First-principles data

## tetragonal Ag2HgGeTe4 (I-4, No. 82)
Boltzmann equation in r2SCAN+rVV10 results
relative coherence contribution to the lattice thermal conductivity at 300 K (BTE, r2SCAN): 24.34 %
r2SCAN Boltzmann-transport lattice thermal conductivity anisotropy (highest/lowest direction) at 300 K: 1.43
minimum principal component of κph(300 K) from the BTE at the r²SCAN level: 0.32 W m⁻¹ K⁻¹
mean ratio of phonon line width to phonon frequency at 300 K (DFT-BTE, r2SCAN): 7.26 %
direction-averaged lattice thermal conductivity κL at 300 K from dispersion-corrected r2SCAN: 0.40 W m⁻¹ K⁻¹

## cubic La3Sc5O12 (Ia-3d, No. 230)
Boltzmann equation in r2SCAN results
relative coherence contribution to the lattice thermal conductivity at 300 K (BTE, r2SCAN): 23.15 %
r2SCAN Boltzmann-transport lattice thermal conductivity anisotropy (highest/lowest direction) at 300 K: 1.00
minimum principal component of κph(300 K) from the BTE at the r²SCAN level: 3.78 W m⁻¹ K⁻¹
mean ratio of phonon line width to phonon frequency at 300 K (DFT-BTE, r2SCAN): 2.40 %
κl,avg at T = 300 K (r²SCAN): 3.78 W m⁻¹ K⁻¹

## Li3NbS4 (P-43m)
Boltzmann equation in r2SCAN results
relative coherence contribution to the lattice thermal conductivity at 300 K (BTE, r2SCAN): 7.83 %
r2SCAN Boltzmann-transport lattice thermal conductivity anisotropy (highest/lowest direction) at 300 K: 1.00
minimum principal component of κph(300 K) from the BTE at the r²SCAN level: 2.21 W m⁻¹ K⁻¹
mean ratio of phonon line width to phonon frequency at 300 K (DFT-BTE, r2SCAN): 7.20 %
κl,avg at T = 300 K (r²SCAN): 2.21 W m⁻¹ K⁻¹

## tetragonal CaPbTe2 (P4/mmm, No. 123)
Boltzmann equation in r2SCAN results
relative coherence contribution to the lattice thermal conductivity at 300 K (BTE, r2SCAN): 4.44 %
lattice thermal conductivity anisotropy κ_max/κ_min at 300 K (r2SCAN): 1.09
smallest principal value of the lattice thermal conductivity tensor at 300 K calculated with the r²SCAN functional: 2.22 W m⁻¹ K⁻¹
mean relative phonon linewidth at 300 K (r2SCAN): 4.0 %
direction-averaged lattice contribution to the thermal conductivity at 300 K from Boltzmann transport theory at the r2SCAN level: 2.28 W m⁻¹ K⁻¹

## scheelite-type BaWO4 (I41/a)
Boltzmann equation in r2SCAN results
relative coherence contribution to the lattice thermal conductivity at 300 K (BTE, r2SCAN): 8.58 %
lattice thermal conductivity anisotropy κ_max/κ_min at 300 K (r2SCAN): 1.19
smallest principal value of the lattice thermal conductivity tensor at 300 K calculated with the r²SCAN functional: 2.22 W m⁻¹ K⁻¹
mean relative phonon linewidth at 300 K (r2SCAN): 2.5 %
direction-averaged lattice contribution to the thermal conductivity at 300 K from Boltzmann transport theory at the r2SCAN level: 2.49 W m⁻¹ K⁻¹
experiment: thermal conductivity 3 W/(m K) (tetragonal)

## monoclinic As2Se3 (P2_1/c, No. 14)
Boltzmann equation in r2SCAN+rVV10 results
relative coherence contribution to the lattice thermal conductivity at 300 K (BTE, r2SCAN): 4.42 %
r2SCAN Boltzmann-transport lattice thermal conductivity anisotropy (highest/lowest direction) at 300 K: 4.79
minimum principal component of κph(300 K) from the BTE at the r²SCAN level: 0.69 W m⁻¹ K⁻¹
mean ratio of phonon line width to phonon frequency at 300 K (DFT-BTE, r2SCAN): 1.19 %
direction-averaged lattice thermal conductivity κL at 300 K from dispersion-corrected r2SCAN: 1.9 W m⁻¹ K⁻¹
experiment: As2Se3 (amorphous): thermal conductivity 0.205 W/(m K)

## orthorhombic La2TiO5
Boltzmann equation in r2SCAN results
relative coherence contribution to the lattice thermal conductivity at 300 K (BTE, r2SCAN): 20.21 %
r2SCAN Boltzmann-transport lattice thermal conductivity anisotropy (highest/lowest direction) at 300 K: 2.23
minimum principal component of κph(300 K) from the BTE at the r²SCAN level: 1.96 W m⁻¹ K⁻¹
mean ratio of phonon line width to phonon frequency at 300 K (DFT-BTE, r2SCAN): 4.53 %
κl,avg at T = 300 K (r²SCAN): 2.8 W m⁻¹ K⁻¹

## orthorhombic Zn2GeO4 (Pnma, No. 62)
Boltzmann equation in r2SCAN results
relative coherence contribution to the lattice thermal conductivity at 300 K (BTE, r2SCAN): 2.15 %
lattice thermal conductivity anisotropy κ_max/κ_min at 300 K (r2SCAN): 1.49
smallest principal value of the lattice thermal conductivity tensor at 300 K calculated with the r²SCAN functional: 7.93 W m⁻¹ K⁻¹
mean relative phonon linewidth at 300 K (r2SCAN): 1.3 %
direction-averaged lattice contribution to the thermal conductivity at 300 K from Boltzmann transport theory at the r2SCAN level: 10.08 W m⁻¹ K⁻¹

## MgHgTeSe (R3m)
Boltzmann equation in r2SCAN+rVV10 results
relative coherence contribution to the lattice thermal conductivity at 300 K (BTE, r2SCAN): 6.00 %
r2SCAN Boltzmann-transport lattice thermal conductivity anisotropy (highest/lowest direction) at 300 K: 2.13
minimum principal component of κph(300 K) from the BTE at the r²SCAN level: 0.91 W m⁻¹ K⁻¹
mean ratio of phonon line width to phonon frequency at 300 K (DFT-BTE, r2SCAN): 6.90 %
direction-averaged lattice thermal conductivity κL at 300 K from dispersion-corrected r2SCAN: 1.59 W m⁻¹ K⁻¹

## HgGa4As4Se (R3m)
Boltzmann equation in r2SCAN+rVV10 results
relative coherence contribution to the lattice thermal conductivity at 300 K (BTE, r2SCAN): 4.07 %
r2SCAN Boltzmann-transport lattice thermal conductivity anisotropy (highest/lowest direction) at 300 K: 5.56
minimum principal component of κph(300 K) from the BTE at the r²SCAN level: 0.93 W m⁻¹ K⁻¹
mean ratio of phonon line width to phonon frequency at 300 K (DFT-BTE, r2SCAN): 3.31 %
direction-averaged lattice contribution to the thermal conductivity at 300 K from Boltzmann transport theory at the r2SCAN level: 3.77 W m⁻¹ K⁻¹

## Sr2SiO4 (Imma)
Boltzmann equation in r2SCAN results
relative coherence contribution to the lattice thermal conductivity at 300 K (BTE, r2SCAN): 21.17 %
r2SCAN Boltzmann-transport lattice thermal conductivity anisotropy (highest/lowest direction) at 300 K: 1.67
minimum principal component of κph(300 K) from the BTE at the r²SCAN level: 1.75 W m⁻¹ K⁻¹
mean ratio of phonon line width to phonon frequency at 300 K (DFT-BTE, r2SCAN): 3.89 %
κl,avg at T = 300 K (r²SCAN): 2.3 W m⁻¹ K⁻¹

## defect chalcopyrite CdGa2Se4
Boltzmann equation in r2SCAN+rVV10 results
relative coherence contribution to the lattice thermal conductivity at 300 K (BTE, r2SCAN): 1.05 %
r2SCAN Boltzmann-transport lattice thermal conductivity anisotropy (highest/lowest direction) at 300 K: 1.19
minimum principal component of κph(300 K) from the BTE at the r²SCAN level: 4.49 W m⁻¹ K⁻¹
mean ratio of phonon line width to phonon frequency at 300 K (DFT-BTE, r2SCAN): 0.95 %
direction-averaged lattice contribution to the thermal conductivity at 300 K from Boltzmann transport theory at the r2SCAN level: 4.77 W m⁻¹ K⁻¹

## cubic ordered Cd0.25Zn0.75Se (P-43m, No. 215)
Boltzmann equation in r2SCAN results
relative coherence contribution to the lattice thermal conductivity at 300 K (BTE, r2SCAN): 1.85 %
r2SCAN Boltzmann-transport lattice thermal conductivity anisotropy (highest/lowest direction) at 300 K: 1.00
minimum principal component of κph(300 K) from the BTE at the r²SCAN level: 8.30 W m⁻¹ K⁻¹
mean ratio of phonon line width to phonon frequency at 300 K (DFT-BTE, r2SCAN): 1.32 %
κl,avg at T = 300 K (r²SCAN): 8.3 W m⁻¹ K⁻¹

## PbSeO4 (P21/c)
Boltzmann equation in r2SCAN results
relative coherence contribution to the lattice thermal conductivity at 300 K (BTE, r2SCAN): 36.15 %
r2SCAN Boltzmann-transport lattice thermal conductivity anisotropy (highest/lowest direction) at 300 K: 1.58
minimum principal component of κph(300 K) from the BTE at the r²SCAN level: 0.65 W m⁻¹ K⁻¹
mean relative phonon linewidth at 300 K (r2SCAN): 7.3 %
κl,avg at T = 300 K (r²SCAN): 0.821 W m⁻¹ K⁻¹

## cubic Ba6CeO8 (Fm-3m, No. 225)
Boltzmann equation in r2SCAN results
relative coherence contribution to the lattice thermal conductivity at 300 K (BTE, r2SCAN): 20.20 %
r2SCAN Boltzmann-transport lattice thermal conductivity anisotropy (highest/lowest direction) at 300 K: 1.00
minimum principal component of κph(300 K) from the BTE at the r²SCAN level: 1.76 W m⁻¹ K⁻¹
mean ratio of phonon line width to phonon frequency at 300 K (DFT-BTE, r2SCAN): 6.86 %
κl,avg at T = 300 K (r²SCAN): 1.76 W m⁻¹ K⁻¹

## tetragonal Ba3TiS5 (I4/mcm, No. 140)
Boltzmann equation in r2SCAN results
relative coherence contribution to the lattice thermal conductivity at 300 K (BTE, r2SCAN): 36.00 %
r2SCAN Boltzmann-transport lattice thermal conductivity anisotropy (highest/lowest direction) at 300 K: 1.06
minimum principal component of κph(300 K) from the BTE at the r²SCAN level: 0.64 W m⁻¹ K⁻¹
mean ratio of phonon line width to phonon frequency at 300 K (DFT-BTE, r2SCAN): 7.00 %
κl,avg at T = 300 K (r²SCAN): 0.67 W m⁻¹ K⁻¹

## tetragonal BiAl2S4 (P4/nnc, No. 126)
Boltzmann equation in r2SCAN+rVV10 results
relative coherence contribution to the lattice thermal conductivity at 300 K (BTE, r2SCAN): 4.89 %
r2SCAN Boltzmann-transport lattice thermal conductivity anisotropy (highest/lowest direction) at 300 K: 2.08
minimum principal component of κph(300 K) from the BTE at the r²SCAN level: 4.24 W m⁻¹ K⁻¹
mean ratio of phonon line width to phonon frequency at 300 K (DFT-BTE, r2SCAN): 1.30 %
direction-averaged lattice contribution to the thermal conductivity at 300 K from Boltzmann transport theory at the r2SCAN level: 5.77 W m⁻¹ K⁻¹

## orthorhombic ordered Cd0.75Zn0.25O (Pmn2_1, No. 31)
Boltzmann equation in r2SCAN results
relative coherence contribution to the lattice thermal conductivity at 300 K (BTE, r2SCAN): 3.41 %
r2SCAN Boltzmann-transport lattice thermal conductivity anisotropy (highest/lowest direction) at 300 K: 1.44
minimum principal component of κph(300 K) from the BTE at the r²SCAN level: 5.62 W m⁻¹ K⁻¹
mean ratio of phonon line width to phonon frequency at 300 K (DFT-BTE, r2SCAN): 1.29 %
direction-averaged lattice contribution to the thermal conductivity at 300 K from Boltzmann transport theory at the r2SCAN level: 6.72 W m⁻¹ K⁻¹
direction-averaged κL (r2SCAN, 300 K, 50 nm grains): 4 W m⁻¹ K⁻¹

## epsilon-VO(PO4) (Cc)
Boltzmann equation in r2SCAN results
relative coherence contribution to the lattice thermal conductivity at 300 K (BTE, r2SCAN): 6.96 %
r2SCAN Boltzmann-transport lattice thermal conductivity anisotropy (highest/lowest direction) at 300 K: 2.57
minimum principal component of κph(300 K) from the BTE at the r²SCAN level: 3.51 W m⁻¹ K⁻¹
mean relative phonon linewidth at 300 K (r2SCAN): 1.6 %
κl,avg at T = 300 K (r²SCAN): 5.36 W m⁻¹ K⁻¹

## chalcopyrite CuAlSe2 (I-42d)
Boltzmann equation in r2SCAN results
relative coherence contribution to the lattice thermal conductivity at 300 K (BTE, r2SCAN): 1.99 %
r2SCAN Boltzmann-transport lattice thermal conductivity anisotropy (highest/lowest direction) at 300 K: 1.10
minimum principal component of κph(300 K) from the BTE at the r²SCAN level: 5.46 W m⁻¹ K⁻¹
mean ratio of phonon line width to phonon frequency at 300 K (DFT-BTE, r2SCAN): 1.75 %
κl,avg at T = 300 K (r²SCAN): 5.64 W m⁻¹ K⁻¹

## half-Heusler TiNiSn (F-43m, No. 216)
Boltzmann equation in r2SCAN+rVV10 results
relative coherence contribution to the lattice thermal conductivity at 300 K (BTE, r2SCAN): 0.00 %
r2SCAN Boltzmann-transport lattice thermal conductivity anisotropy (highest/lowest direction) at 300 K: 1.00
minimum principal component of κph(300 K) from the BTE at the r²SCAN level: 18.60 W m⁻¹ K⁻¹
mean ratio of phonon line width to phonon frequency at 300 K (DFT-BTE, r2SCAN): 0.50 %
direction-averaged lattice contribution to the thermal conductivity at 300 K from Boltzmann transport theory at the r2SCAN level: 18.60 W m⁻¹ K⁻¹
average κ_lat (r2SCAN+vdW, 300 K, grain size 20 nm): 4.42 W m⁻¹ K⁻¹
experiment: thermal conductivity 9 W/(m K) (half-Heusler, polycrystal, 298 K, approximate, total)

## hexagonal AlSe (P6_3/mmc, No. 194)
Boltzmann equation in r2SCAN+rVV10 results
relative coherence contribution to the lattice thermal conductivity at 300 K (BTE, r2SCAN): 0.14 %
r2SCAN Boltzmann-transport lattice thermal conductivity anisotropy (highest/lowest direction) at 300 K: 17.15
minimum principal component of κph(300 K) from the BTE at the r²SCAN level: 2.00 W m⁻¹ K⁻¹
mean ratio of phonon line width to phonon frequency at 300 K (DFT-BTE, r2SCAN): 0.62 %
direction-averaged lattice contribution to the thermal conductivity at 300 K from Boltzmann transport theory at the r2SCAN level: 23.54 W m⁻¹ K⁻¹

## monoclinic Na2Sr3P4 (P2_1/c, No. 14)
Boltzmann equation in r2SCAN+rVV10 results
relative coherence contribution to the lattice thermal conductivity at 300 K (BTE, r2SCAN): 11.68 %
r2SCAN Boltzmann-transport lattice thermal conductivity anisotropy (highest/lowest direction) at 300 K: 1.18
minimum principal component of κph(300 K) from the BTE at the r²SCAN level: 2.02 W m⁻¹ K⁻¹
mean ratio of phonon line width to phonon frequency at 300 K (DFT-BTE, r2SCAN): 1.81 %
direction-averaged lattice contribution to the thermal conductivity at 300 K from Boltzmann transport theory at the r2SCAN level: 2.20 W m⁻¹ K⁻¹

## orthorhombic NaCaAsO4 (Pnma, No. 62)
Boltzmann equation in r2SCAN results
relative coherence contribution to the lattice thermal conductivity at 300 K (BTE, r2SCAN): 10.06 %
r2SCAN Boltzmann-transport lattice thermal conductivity anisotropy (highest/lowest direction) at 300 K: 1.33
smallest principal value of the lattice thermal conductivity tensor at 300 K calculated with the r²SCAN functional: 3.12 W m⁻¹ K⁻¹
mean ratio of phonon line width to phonon frequency at 300 K (DFT-BTE, r2SCAN): 2.65 %
direction-averaged lattice contribution to the thermal conductivity at 300 K from Boltzmann transport theory at the r2SCAN level: 3.70 W m⁻¹ K⁻¹